Computed values

formula  case  functional  remark  result
OH-terminated α-cristobalite SiO2(101) with 4.9 single Si-OH groups per nm²  band of the C-O stretch of CO bonded to Ru (the lower in wavenumber of 2 such; one mode per cell) at the reacting site after the step O-H* + RuCpEt(CO)2 → O-Ru(C5H5)(CO)2* + C2H6, 1.6 nm² per periodic cell  rev-vdW-DF2  the product may have lower forms  average length of the stretching bonds 1.160 Å
NH2/NH-terminated β-Si3N4(0001) (6.0 NH2 nm⁻², 6.0 NH nm⁻²)  band of the symmetric N-H stretch of NH2 bonded to Si (one mode per cell) at the reacting site after the step N-H* + Hf(NMe2)4 → N-Hf(NMe2)3* + HNMe2, 1.5 nm² per periodic cell  r2SCAN+rVV10  the product may have lower forms  average length of the stretching bonds 1.013 Å; axial component of the bond's Cartesian interatomic force constant 41.3 eV/Å²
hydroxylated m-HfO2(-111) surface (OH coverage: 2.3 nm⁻² terminal, 2.3 nm⁻² bridging)  band of the symmetric N-C stretch of CH3 bonded to N (one mode per cell) at the reacting site after the step O-H* + SiMe2(NMe2)2 → O-SiMe2(NMe2)* + HNMe2, 1.3 nm² per periodic cell  r2SCAN+rVV10  the product may have lower forms  average length of the stretching bonds 1.487 Å; axial component of the bond's Cartesian interatomic force constant 16.4 eV/Å²
otherwise unpassivated Si(001)-2×1 surface  band of the Si-H stretch of SiH bonded to two Si and Sn (one mode per cell) at the reacting site before the step H* + H* → H2(g) (at the two atoms of one dimer (Si-H and Sn-H)), 2.4 nm² per periodic cell  r2SCAN+rVV10  -  average length of the stretching bonds 1.491 Å; axial component of the bond's Cartesian interatomic force constant 16.3 eV/Å²
a-InGaZnO4 surface at a coverage of 6.9 OH/nm²  band of the In-O stretch of OH bonded to In and Zn (mixed with the Al-O stretch of O bonded to Al, Ga and In; Ga-O stretch of O bonded to Al, Ga and In; 2 modes per cell) at the reacting site after the step O-H* + O-AlMe2* → (O)2AlMe* + CH4 (earlier: AlMe3 monomer binds at O-H and loses Me as CH4), 1.2 nm² per periodic cell  r2SCAN+rVV10  one small patch, and a learned potential made the glass; the product may have lower forms  average length of the stretching bonds 2.079 Å
clean Cu(110)  band of the antisymmetric C-H stretch of CH3 bonded to Si (6 modes per cell) at the reacting site after the step SiMe3(NMe2) → SiMe3* + NMe2*, 1.1 nm² per periodic cell  PBEsol  the product may have lower forms  average length of the stretching bonds 1.105 Å
clean Ru(0001)  band of the W-C stretch of C bonded to O, two Ru and W (mixed with the W-C stretch of C bonded to O and W; one mode per cell) at the reacting site after the step W(CO)5* → W(CO)4* + CO* (earlier: W(CO)6 dissociates at its bond to CO), 1.0 nm² per periodic cell  r2SCAN+rVV10  the product may have lower forms  average length of the stretching bonds 2.057 Å; axial component of the bond's Cartesian interatomic force constant 9.4 eV/Å²; participation of the named motion in the band 29 %
surface-hydroxylated α-Al2O3(0001) with bridge-bonded OH at an areal density of 15.3 nm⁻²  band of the C-C stretch of CH bonded to two C (mixed with the antisymmetric deformation of CH3 bonded to C; bend of CH bonded to two C; the lower in wavenumber of 2 such; one mode per cell) at the reacting site after the step O-H* + Hf(MeCp)2Me(OMe) → O-Hf(MeCp)2(OMe)* + CH4, 1.4 nm² per periodic cell  r2SCAN+rVV10  the product may have lower forms  average length of the stretching bonds 1.393 Å; axial component of the bond's Cartesian interatomic force constant 32.8 eV/Å²; participation of the named motion in the band 40 %